trigonal CaRhF6 in P312 | DFT-r2SCAN | hole eff. mass (ab plane): 17 mₑ
cubic CsNa3Pb4Cl12 in Im-3 | r²SCAN+rVV10 | formation enthalpy: -1.7 eV/atom
orthorhombic La2O2(CO3) in Ama2 | DFT-r2SCAN | mean Bader basin volume V_Bader of La: 18.7 Å³ | mean Bader basin volume V_Bader of C: 3.6 Å³ | mean Bader basin volume V_Bader of O: 14.9 Å³
K2CaVCl6 in Fm-3m | r²SCAN+U+rVV10 | VB1–VB2 splitting in the spin channel of the VBM: 0.03 eV
orthorhombic ScAu5 in Cmmm | DFT-r2SCAN | ωp: 5.52 eV | Fermi-surface rms average of vF: 7.69 ×10⁵ m/s | ρ·λ: 13.0 ×10⁻¹⁶ Ω m² | ωp,min: 4.65 eV | Drude plasma energy (maximum over directions): 6.06 eV | product of resistivity and electron mean free path along the most favourable axis: 10.8 ×10⁻¹⁶ Ω m²
monoclinic Tl3Pu2SbSe6 in C2/m | r²SCAN+rVV10 | VB1–VB2 splitting in the spin channel of the VBM: 0.02 eV
C14H10FN3O in P-1 | r²SCAN+rVV10 | n-type DOS effective mass: 4.8 mₑ | Nc at 300 K: 2.6e+20 cm^-3 | energy offset of the second conduction band from the first: 0.26 eV | effective hole mass: 5.7 mₑ | density of states effective mass of holes: 7.8 mₑ | effective valence band density of states (300 K): 5.4e+20 cm^-3
rhombohedral RbLi2Au2Sb2 in R-3m | r²SCAN+rVV10 | nearest-neighbour bond length d(Au–Sb): 2.71 Å | nearest-neighbour bond length d(Li–Au): 2.77 Å | nearest-neighbour bond length d(Rb–Sb): 3.71 Å
tetragonal CaCoRuAs2 in I-4m2 | DFT-r2SCAN | ħω_p (intraband, unscreened): 3.76 eV | minimum Drude plasma frequency over polarization directions: 3.69 eV | lowest plasmon frequency: 18.96 eV | plasmonic quality factor −ε1/ε2 at 633 nm: 0.02 | solar absorptance at zero transmittance: 48 % | daylight transmission at 10 nm thickness: 28 %
tetragonal Ba2Pd3Ga4Sn in P-4m2 | DFT-r2SCAN | λ at the reflectance dip: 740 nm | reflectance at the dip: 61 %
CsKPtF6 in P-31c | DFT-r2SCAN | Cs-site Vzz: -0.67 ×10²¹ V/m² | η of the EFG at Cs: 0.00 | absolute value of the nuclear quadrupole coupling constant of cesium: 0.056 MHz | highest-frequency Cs NQR line: 0.012 MHz | K-site Vzz: 2.42 ×10²¹ V/m² | η of the EFG at K: 0.00
CaYIr6B4 in Pmmm, 193Ir Mössbauer spectrum | DFT-r2SCAN | site-averaged isomer shift δIS (rel. to Ir metal): -0.17 mm/s